Simulation summary

| Formula | Space group | System | lab value | Functional | Result |
|---|---|---|---|---|---|
| (010)-oriented MgCdHgTe3 surface | Cm | 6.9 Å thick | - | MACE-MPA-0 (machine-learned potential) | surface energy 0.19 J m⁻² |
| NaLiO2 | P63/mmc | - | - | WC | hole effective mass (harmonic mean over directions) 1.406 mₑ |
| A15 Cr3Ge | - | Ga at the Ge position, dopant: Ga, 25% | - | r2SCAN | electronic density of states near the Fermi level (within about 0.4 eV) 0.707 states/eV per atom |
| CaV2O5 | P21/m | - | - | PBEsol+DMFT | largest lasting magnetic moment of any d shell in the paramagnetic regime 0.999 Bohr magnetons; max. instantaneous d moment 1.579 Bohr magnetons |
| (010)-oriented BaRh2Si2 surface | P21/c | 13.3 Å thick | - | HSE06 | work function 3.44 eV |
| La2S3 | R-3c | - | La2S3 (phase not stated): formation enthalpy -306.8 kcal/mol, or -2.661 eV/atom (298 K) | rSCAN | formation enthalpy -2.45 eV atom⁻¹ |
| Nb2Cr3Co | R-3m | Ni substituting for Co, 1 in 4 | - | GAM | electronic density of states near the Fermi level (within about 0.4 eV) 1.351 states/eV per atom |
| Ni3AuZn2 | P4/mmm | - | - | PBEsol | lowest optical-branch frequency at the BZ center (negative for an imaginary mode) 92.01 cm⁻¹ |